Calculated properties

Crystal, Symmetry, Case, Theory, Result
LaInS2, P6_3/mmc, -, MACE-MPA-0 (machine-learned potential), lowest zone-centre optic mode frequency (negative when imaginary) 24.98 cm^-1
TaMnIrAl, F-43m, under uniaxial strain of +0.75% in the [111] direction, HSE06 hybrid DFT, lowest zone-centre optic mode frequency (negative when imaginary) 174.5 cm^-1
ZrPtSe3Te, P3m1, -, r2SCAN+rVV10, lowest zone-centre optic mode frequency (negative when imaginary) 25.68 cm^-1
Sc2MgO4, R3m, -, MACE-MPA-0 (machine-learned potential), lowest zone-centre optic mode frequency (negative when imaginary) 99.46 cm^-1
RbKAlF5, Pmmm, +4.5% [010]/[100] shear strain, GGA-PBEsol, lowest zone-centre optic mode frequency (negative when imaginary) 70.74 cm^-1; average high-frequency dielectric constant 1.911; polarization-averaged long-wavelength refractive index 1.383
CaMg2S3, Immm, -, GGA-PBEsol, lowest zone-centre optic mode frequency (negative when imaginary) 140.4 cm^-1; average high-frequency dielectric constant 5.473; polarization-averaged long-wavelength refractive index 2.340
V2WIn, P4/mmm, -, GGA-PBEsol, lowest zone-centre optic mode frequency (negative when imaginary) 124.9 cm^-1
PbCd2SeTe2, Cm, "+1.5% uniaxial strain along [010], other dimensions held", GGA-PBEsol, lowest zone-centre optic mode frequency (negative when imaginary) 23.25 cm^-1; average high-frequency dielectric constant 8.638; polarization-averaged long-wavelength refractive index 2.939